Computed values

gaseous SeH(SiMe3) (name: hydrido(trimethylsilyl)selenium) was studied in ωB97M-V without VV10//ωB97X-D3(BJ) (remark: not checked against measurements), where its average static electronic dipole polarizability equals 14.0 Å3. gaseous Mo(iPrCp)H2 (name: dihydrido(isopropylcyclopentadienyl)molybdenum) was studied in ωB97M-V without VV10//ωB97X-D3(BJ) (remark: not checked against measurements), where its average static electronic dipole polarizability equals 19.7 Å3. Within ωB97M-V without VV10//ωB97X-D3(BJ), gaseous BiF4 (name: bismuth tetrafluoride) (remark: not checked against measurements) is found to have an average static electronic dipole polarizability of 7.24 Å3. gaseous Ge(SH)2 (name: bis(sulfanyl)germanium) was studied in ωB97M-V without VV10//ωB97X-D3(BJ) (remark: not checked against measurements), where its average static electronic dipole polarizability equals 11.8 Å3. Within ωB97M-V without VV10//ωB97X-D3(BJ), gaseous Si(NEt2)2 (name: bis(diethylamido)silicon) (remark: not checked against measurements) is found to have an average static electronic dipole polarizability of 22.4 Å3. gaseous BMe2(OiPr) (name: isopropoxydimethylborane) was studied in ωB97M-V without VV10//ωB97X-D3(BJ) (remark: not checked against measurements), where its average static electronic dipole polarizability equals 12.3 Å3. gaseous InH3(SMe2) (name: (dimethyl sulfide)trihydridoindium) was studied in ωB97M-V without VV10//ωB97X-D3(BJ) (remark: not checked against measurements), where its average static electronic dipole polarizability equals 13.6 Å3. gaseous SnH(OH)3 (name: hydridotrihydroxotin) was studied in ωB97M-V without VV10//ωB97X-D3(BJ) (remark: not checked against measurements), where its average static electronic dipole polarizability equals 7.43 Å3. gaseous BiI2 (name: bismuth diiodide) was studied in ωB97M-V without VV10//ωB97X-D3(BJ) (remark: not checked against measurements), where its average static electronic dipole polarizability equals 18.0 Å3. gaseous Rh(N2) (name: (dinitrogen)rhodium) was studied in ωB97M-V without VV10//ωB97X-D3(BJ) (remark: not checked against measurements), where its average static electronic dipole polarizability equals 7.78 Å3. gaseous GeMe2(SiH3) (name: dimethyl(silyl)germanium) was studied in ωB97M-V without VV10//ωB97X-D3(BJ) (remark: not checked against measurements), where its average static electronic dipole polarizability equals 14.1 Å3. Within ωB97M-V without VV10//ωB97X-D3(BJ), gaseous AlHCl (name: chlorohydridoaluminium) (remark: not checked against measurements) is found to have an average static electronic dipole polarizability of 7.61 Å3. gaseous Fe(NO)2 (name: dinitrosyliron) was studied in ωB97M-V without VV10//ωB97X-D3(BJ) (remark: not checked against measurements; spin-contaminated), where its average static electronic dipole polarizability equals 9.23 Å3. Within ωB97M-V without VV10//ωB97X-D3(BJ), gaseous Ga(NH2) (name: amidogallium) (remark: not checked against measurements) is found to have an average static electronic dipole polarizability of 7.00 Å3. Within ωB97M-V without VV10//ωB97X-D3(BJ), gaseous TiI (name: titanium monoiodide) (remark: not checked against measurements) is found to have an average static electronic dipole polarizability of 18.4 Å3. Within ωB97M-V without VV10//ωB97X-D3(BJ), gaseous SnH2Et2 (name: diethyldihydridotin) (remark: not checked against measurements) is found to have an average static electronic dipole polarizability of 13.8 Å3. Within ωB97M-V without VV10//ωB97X-D3(BJ), gaseous NbF5(PH3) (name: pentafluoro(phosphine)niobium) (remark: not checked against measurements) is found to have an average static electronic dipole polarizability of 10.4 Å3. Within ωB97M-V without VV10//ωB97X-D3(BJ), gaseous MoCpH(CO)2 (name: dicarbonyl(cyclopentadienyl)hydridomolybdenum) (remark: not checked against measurements; a ground state's spin is unsure) is found to have an average static electronic dipole polarizability of 18.6 Å3. gaseous Ga(NEt2) (name: (diethylamido)gallium) was studied in ωB97M-V without VV10//ωB97X-D3(BJ) (remark: not checked against measurements), where its average static electronic dipole polarizability equals 14.3 Å3. Within ωB97M-V without VV10//ωB97X-D3(BJ), gaseous HNO (name: nitroxyl) (remark: not checked against measurements) is found to have an average static electronic dipole polarizability of 2.18 Å3. Within ωB97M-V without VV10//ωB97X-D3(BJ), gaseous SnMe(NMe2)3 (name: tris(dimethylamido)(methyl)tin) (remark: not checked against measurements) is found to have an average static electronic dipole polarizability of 22.9 Å3. Within ωB97M-V without VV10//ωB97X-D3(BJ), gaseous Al(OH)3 (name: trihydroxoaluminium) (remark: not checked against measurements) is found to have an average static electronic dipole polarizability of 5.23 Å3. Within ωB97M-V without VV10//ωB97X-D3(BJ), gaseous VH (name: vanadium monohydride) (remark: not checked against measurements) is found to have an average static electronic dipole polarizability of 11.6 Å3. Within ωB97M-V without VV10//ωB97X-D3(BJ), gaseous Zn(OH)(dmap) (name: (1-dimethylamino-2-propoxo)(hydroxo)zinc) (remark: not checked against measurements) is found to have an average static electronic dipole polarizability of 15.0 Å3. gaseous Ir(OMe) (name: methoxoiridium) was studied in ωB97M-V without VV10//ωB97X-D3(BJ) (remark: not checked against measurements), where its average static electronic dipole polarizability equals 9.60 Å3. gaseous HfCp2Cl2 (name: dichlorobis(cyclopentadienyl)hafnium) was studied in ωB97M-V without VV10//ωB97X-D3(BJ) (remark: not checked against measurements), where its average static electronic dipole polarizability equals 24.4 Å3. Within ωB97M-V without VV10//ωB97X-D3(BJ), gaseous NtBu (name: tert-butylnitrene) (remark: not checked against measurements) is found to have an average static electronic dipole polarizability of 8.74 Å3. Within ωB97M-V without VV10//ωB97X-D3(BJ), gaseous SiH2Me (name: dihydrido(methyl)silicon) (remark: not checked against measurements) is found to have an average static electronic dipole polarizability of 7.00 Å3. Within ωB97M-V without VV10//ωB97X-D3(BJ), gaseous Hf(OMe)4(CO) (name: carbonyltetramethoxohafnium) (remark: not checked against measurements) is found to have an average static electronic dipole polarizability of 18.6 Å3. gaseous Zn(OH)(acac) (name: (acetylacetonato)(hydroxo)zinc) was studied in ωB97M-V without VV10//ωB97X-D3(BJ) (remark: not checked against measurements), where its average static electronic dipole polarizability equals 14.5 Å3. Within ωB97M-V without VV10//ωB97X-D3(BJ), gaseous AlH2(SMe) (name: dihydrido(methanethiolato)aluminium) (remark: not checked against measurements) is found to have an average static electronic dipole polarizability of 9.64 Å3. gaseous AlMe2(OMe) (name: methoxodimethylaluminium) was studied in ωB97M-V without VV10//ωB97X-D3(BJ) (remark: not checked against measurements), where its average static electronic dipole polarizability equals 10.2 Å3.